{"compound": "cubic Xe(111)/cubic ZnS(110) junction", "method": "r2SCAN+rVV10", "interface separation energy [J/m2]": 0.163, "minimum interfacial distance [angstrom]": 3.79, "interface dipole potential [eV]": -0.245}